amorphous SiO2 with 4.1 OH per nm², reaction [C7H5O2]* + Ru(EtCp)2 → EtCp* + [C7H5O2]Ru(EtCp) (Ru(EtCp)2 = bis(ethylcyclopentadienyl)ruthenium) at a full inhibitor layer of benzoic acid (bound by PhCOOH + OH* → C7H5O2* + H2O; 3.4 per nm²), less one molecule per cell,, 1.45 nm² cell | optB88-vdW//r2SCAN+rVV10 (remark: not checked against measurements; one patch of a glass that a learned potential made; the slab has a lower form) | reaction energy to the fully separated products, referenced to the separated reactants 2.78 eV
amorphous HfO2 with 6.7 OH per nm², reaction Hf(NO3)4 → Hf(NO3)3* + NO3* at a full inhibitor layer of acetic acid (bound by AcOH + OH* → C2H3O2* + H2O; 6.7 per nm²), less one molecule per cell,, 1.19 nm² cell, gas at 10 Pa | transition-state theory on r2SCAN+rVV10 (remark: not checked against measurements; an unconfirmed saddle; one patch of a glass that a learned potential made; with estimated vibrations) | log10 of the prefactor of the reaction from the adsorbed state in s⁻¹ at 250 °C 13.8 | log10 of the rate constant from the adsorbed state in s⁻¹ at 250 °C -3.0
bare Ru(0001), reaction [C4H9S]* + HfCp2Me2 → Me* + [C4H9S]Hf(C5H5)2Me (HfCp2Me2 = bis(cyclopentadienyl)dimethylhafnium) at a full inhibitor layer of butanethiol (bound by BuSH → C4H9S* + ½ H2; 5.7 per nm²), less one molecule per cell,, 1.57 nm² cell | optB88-vdW//r2SCAN+rVV10 (remark: not checked against measurements) | reaction energy before product desorption, relative to the separated reactants 2.41 eV
CoSi2(111) terminating in a Si-Co-Si sandwich layer, without adsorbates, MoCl5 adsorbed on a full inhibitor layer of butanethiol (bound by BuSH → C4H9S* + H*; 3.6 per nm²), supercell area of 1.10 nm² | transition-state theory on optB88-vdW//r2SCAN+rVV10 (remark: not checked against measurements; each molecule is taken to wait as the bound ion; the adsorbed precursor is ionized, so this holds only at about one per cell; with estimated vibrations) | Arrhenius activation energy of molecular desorption at 400 °C 1.69 eV | log10 of the rate constant for non-dissociative desorption in s⁻¹ at 250 °C 0.5 | log10 of the rate constant for non-dissociative desorption in s⁻¹ at 400 °C 4.2 | log10 of the rate constant for non-dissociative desorption in s⁻¹ at 550 °C 6.5
bare W(110) surface, inhibitor layer of (dimethylamino)dimethyl(3,3,3-trifluoropropyl)silane (bound by SiMe2(C2H4CF3)(NMe2) → SiC6H13NF3* + CH3*), supercell area of 1.48 nm² | rev-vdW-DF2//r2SCAN+rVV10 (remark: r2SCAN+rVV10 missed its lab check on layers' densities and losses; this form may be reached only by further steps) | incremental reaction energy per molecule from 0 to 0.7 molecules per nm² -2.64 eV
bare Cu(111) surface, reaction HfCp(NMe2)3 → C11H22HfN3* + H* (by C-H scission; HfCp(NMe2)3 = (cyclopentadienyl)tris(dimethylamido)hafnium) at a full inhibitor layer of butyltrihydroxysilane (bound by Si(nBu)(OH)3 → SiC4H11O3* + ½ H2; 5.4 per nm²), less one molecule per cell,, lateral cell area 1.48 nm², under 10 Pa of gas | transition-state theory on r2SCAN+rVV10 (remark: not checked against measurements; a surface atom is drawn up, over an unknown barrier; from a constrained structure, not a true saddle; the inhibitors move aside, over an unknown barrier; the reference layer relaxed to a lower form; with estimated vibrations) | log10 of the prefactor of the reaction from the adsorbed state in s⁻¹ at 250 °C 12.7 | log10 of the rate constant from the adsorbed state in s⁻¹ at 250 °C -23.9
amorphous Al2O3 surface bearing 7.2 OH groups per nm², reaction ZnEt2 → ZnEt* + Et* (ZnEt2 = diethylzinc), lateral cell area 1.11 nm², under 10 Pa of gas | transition-state theory on r2SCAN+rVV10 (remark: this method missed its lab check on sticking probabilities; an approximate top, which may be no true saddle; one patch of a glass that a learned potential made; other bonds change too; the slab has a lower form; with estimated vibrations) | log10 of the rate constant from the adsorbed state in s⁻¹ at 250 °C 2.5
bare C54 TiSi2(001) surface, MoCl5 adsorbed on a full inhibitor layer of ethanol (bound by EtOH → C2H5O* + H*; 5.1 per nm²), less one molecule per cell,, supercell area of 1.57 nm² | optB88-vdW//r2SCAN+rVV10 (remark: not checked against measurements; the slab has a lower form) | molecular E_ads, negative for exothermic adsorption -2.50 eV